Computed values

According to DFT (r2SCAN), monoclinic RbSc5Te2Se6 (Cm, monoclinic) has an electron band mass of 0.91 m0. At the r²SCAN+D3(BJ) level, the (010) surface of Ga3AlBAs5 (Cm) (3.9 Å film) shows a surface energy per unit area of 0.70 J m⁻². At the r²SCAN+D3(BJ) level, a 2D sheet of monoclinic ordered Sn0.5Ge0.5S0.5Se1.5 (Cm, monoclinic) (1 monolayer) shows a heat of formation of -0.25 eV per atom. At the PET-OMAD-S (machine-learned potential) level, the neutral V_Au defect (site 3 of 5) in hexagonal PtAu15 (P-6m2, hexagonal) (gold-rich, 32 atoms/cell) shows an energy of formation of 0.75 eV. At the MACE-MPA-0 (machine-learned potential) level, orthorhombic InLuO3 (Cmcm, orthorhombic) shows a heat of formation of -2.69 eV per atom. At the SCAN+rVV10 level, the Mo_Ga defect in wurtzite gallium mononitride (1/18 substitution) (remark: doubtful: the moment doesn't fit the electron count, so bands are partly filled on this k-mesh) shows a M_tot per cell of 1.518 μB and a maximum local spin moment of 1.250 μB. According to rev-vdW-DF2, tetragonal Pd4Te (P-42_1c, tetragonal) has a heat of formation of -0.15 eV per atom. According to hybrid DFT (HSE06), a film, in (11-20) orientation, of TiSe (titanium(II) selenide) (approx. thickness 8 Å, Te instead of the outermost Se) (remark: doubtful: this k-mesh is coarse for a metal) has a work function of 4.06 eV. At the DFT (PBEsol) level, orthorhombic BaNi2Si(100) (Pmmn, orthorhombic) (8.0 Å slab) shows a surface energy per unit area of 1.24 J m⁻². At the r²SCAN+SOC level, orthorhombic Zr3N2 (Immm, orthorhombic) shows an atomic volume of 14.7 Å³ per atom. At the DFT (r2SCAN) level, ZrZnGa2 (P4/mmm) shows a DOS within ~0.4 eV of E_F of 0.253 states/eV per atom. At the r²SCAN+SOC level, orthorhombic TiPt5 (Cmmm, orthorhombic) shows an atomic volume of 15.1 Å³ per atom. At the SOGGA level, the Zn_Mn defect in cubic Mn (elemental manganese) (Fm-3m, cubic) (1/27 substitution) shows a DOS within ~0.4 eV of E_F of 1.374 states/eV per atom. At the hybrid DFT (HSE06) level, the Ag_Pd defect in orthorhombic HfPd (Cmcm, orthorhombic) (1/12 substitution) shows a DOS within ~0.4 eV of E_F of 0.474 states/eV per atom. At the r²SCAN+D3(BJ)-ATM level, the neutral V_Ti defect (13-fold site) in hexagonal Ti6CuGa2 (P-62m, hexagonal) (calculated in a cell of 27 atoms) shows a DOS within ~0.4 eV of E_F of 1.011 states/eV per atom. At the DFT (PBEsol) level, monoclinic TaTiCoRu5 (Pm, monoclinic) shows an atomic volume of 13.7 Å³ per atom.